Simulation summary

TASK run on interstitial H near the interface of Si3N4 on the polar faces of GaN, 5.4 Å into the GaN from interface 2, the N face, (000-1), of GaN against Si3N4, bonded to 1 Ga + 1 N at charge +1, bonded to 3 Ga at charge -1 (remark: one site in one model; one charge is only metastable; the H stays a proton, with its electrons on the stack's own atoms; the same calculation in HSE06 missed its lab check) finished: +1/0 trap level above the GaN valence band edge = 3.17 eV
ωB97M-V//r²SCAN+rVV10 run on non-crystalline AlF3, reaction Al* + 3 F* + 2 HCl(g) → Al vacancy + AlFCl2(g) + 2 HF(g) at a top Al atom (originally bonded to 5 F), surface unit cell of 1.39 nm² (remark: r2SCAN+rVV10 missed its lab check on which materials etch; one site of one small amorphous model) finished: energy of the overall reaction per atom removed = 4.63 eV
one-shot HSE06 on r²SCAN+rVV10 orbitals and geometries run on slab model of the tetragonal Hf0.5Zr0.5O2 (110) surface (P42/nmc, free-standing, 6 cation layers), indices in the a, b, c = 3.6, 3.6, 5.2 Å setting, Hf/Zr alternating plane by plane, after adsorption of 2 HCl per side per 26 Å² cell (remark: not checked against measurements; it may have no barrier to the lower form; sensitive to the arrangement of H; only metastable; the k-mesh can miss a band edge) finished: VBM depth below the mean vacuum level of the two faces = 8.75 eV, electron affinity referenced to the mean vacuum level of the two surfaces = 3.59 eV, computed band gap (counting any surface states) = 5.15 eV
r²SCAN+rVV10 run on amorphous Si3N4 with 4.3 NH2 and 4.3 NH per nm², carrying the product of Mo(PhEt)2 → Mo(PhEt)* + PhEt, reaction Mo(PhEt)* + H2 → Mo(H2)* + PhEt (with further changes of bonds, with the co-reactant's H-H bond parted), 1.16 nm² cell (remark: its edge-sharing tetrahedra may be unusually reactive; one patch of a glass that a learned potential made; other bonds change too; the precursor's own reaction is doubtful; the slab has a lower form) finished: product-state length of the newly formed Mo–H bond = 1.70 Å
PBEsol (partly with r²SCAN force constants) + T-matrix and Boltzmann transport run on rock-salt MgO, point defect Ge(Mg), defect charge +2, concentration 1e20 cm⁻³, carrier-phonon scattering not included (remark: the same calculation in r2SCAN missed its lab check on dopants that give free carriers; the defect's scattering is probably a little low) finished: LTC at 300 K with the defect modelled solely by changes in interatomic force constants = 46.6 W/mK
ωB97M-V//r²SCAN+rVV10 run on amorphous Al2O3 film surface with an areal OH density of 7.2/nm², benzotriazole adsorbed, 1.11 nm² surface unit cell (remark: not checked against measurements; includes a surface proton's move; one patch of a glass that a learned potential made; the slab has a lower form) finished: adsorption energy of the intact molecule, negative when bound = -1.53 eV
r²SCAN+rVV10 run on initially bare α-quartz SiO2(0001), closed by siloxane bridges, after replacing 1.4 O per nm² by 2 F each, reaction O(surface) + 2 HF(g) → 2 F(surface) + H2O(g), 1.44 nm² cell (remark: not checked against measurements) finished: mean reaction energy between zero coverage and this coverage = -1.75 eV, mean energy of reaction for raising the coverage from 0.7 per nm² to this value = -1.68 eV
PBE0-D3(BJ)//ωB97X-D3(BJ) run on gas-phase dissociative ionization e⁻ + AlMe2(vinyl) → AlMe(vinyl) + CH3⁺ + 2 e⁻ (remark: not checked against measurements) finished: thermodynamic threshold (T = 0 K) = 13.40 eV
RPBE//r²SCAN+rVV10 run on clean Cu(111), reaction HfCp2Cl2 → Hf(C5H5)Cl2* + C5H5* (HfCp2Cl2 = dichlorobis(cyclopentadienyl)hafnium), 0.88 nm² surface unit cell (remark: not checked against measurements) finished: energy of the adsorbed products relative to the separated reactants = 1.82 eV
HSE06 run on alpha-quartz GeO2 in P3121, vacancy of O next to a vacancy of O, in its lowest form at each charge (remark: not checked against measurements) finished: relaxation volume in charge state -1 with the Fermi level at the valence band maximum = -5.9 Å3, relaxation volume ΔV_rel of the -1 charge state, Fermi energy at the conduction band edge = -14.9 Å3
r²SCAN on r²SCAN+rVV10 geometries run on (111) surface of TiN with a full oxygen overlayer where the next nitrogen layer would lie and hydrogen on every third oxygen atom, F atom (in F4S, which has no bond to the surface; bonded to S; one of 2 alike) of reacted SF6 (split into F4S (with no bond to the surface) and 2 × F (on Ti)), adsorption density 1.08 nm⁻² (remark: an idealized termination; other products may be lower; a charge-transfer final state, so the main line may lie higher) finished: Bader charge of F with the core hole (hole charge included) = 0.01 e, Bader electrons gained by the adsorbate upon core-hole creation (overestimates the charge transfer) = 0.84
r²SCAN+rVV10 run on ZrO2:(Y,Ta) in the polar Pca2₁ phase, on 6.25% and 6.25% of cation sites respectively, 0 GPa, Zr28Y2Ta2O64 quasirandom supercell, single configuration (remark: not checked against measurements) finished: lattice parameter a = 5.274 Å, lattice constant b = 5.069 Å, cell parameter c = 5.090 Å
PBEsol run on Ruddlesden–Popper (RP) compound Sr3Ti2O7, (001) film clamped to the lattice of SrRuO3, space group I4/mmm, the ideal Ruddlesden-Popper cell's axes a ≤ b (remark: the same calculation in r2SCAN+rVV10 missed its lab check; r2SCAN+rVV10 missed a lab check of how strain shifts anatase's soft mode) finished: frequency of the a-polarised soft phonon = 71 cm^-1, soft-mode frequency along the b axis = 71 cm^-1, soft-mode frequency along the c axis = 191 cm^-1, ratio of the soft-mode dielectric strength to the ionic permittivity along a = 0.45, relative contribution of the soft mode to the lattice dielectric constant along b = 0.45, relative contribution of the soft mode to the lattice dielectric constant along c = 0.33
HSE06 run on +2 charged peroxide defect (self-trapped holes) in amorphous InGaZnO4 with a low density of 5.24 g cm⁻³, on atoms within a few Å of an O site at the top of the valence band, originally bonded to Ga at 1.88 Å, Zn at 1.94 Å, In at 2.01 Å, Fermi level at the conduction band minimum, against the perfect film (remark: a learned potential made the glass; not checked against measurements, and a related check on crystals missed; one site in one model) finished: defect formation energy, q = +2 = 3.66 eV
RPBE on r²SCAN+rVV10 geometries run on Sb adatom on free-standing O-doped 1H-MoSe2 monolayer (one upper-face Se replaced by O) (remark: the same calculation in r2SCAN+rVV10 missed its lab check) finished: binding energy at the global-minimum site with respect to the free atom, positive if bound = -0.10 eV, transition-state energy for penetration relative to the free atom = 4.70 eV, energy at the most stable site relative to an adatom on the pristine sheet = 0.03 eV, energy of the penetration transition state referenced to the adatom on the pristine sheet = 4.63 eV
r²SCAN run on wz-GaN:Ca,Ta with 16.7% Ca and 8.33% Ta as percentages of all cation sites, zero external stress, random alloy modelled by one Ga36Ca8Ta4N48 SQS, no domain walls (remark: not checked against measurements) finished: e33 = 0.95 C m⁻², e31 = -0.42 C m⁻², e15 = -0.29 C m⁻², clamped-film piezoelectric coefficient e31,f = -0.81 C m⁻²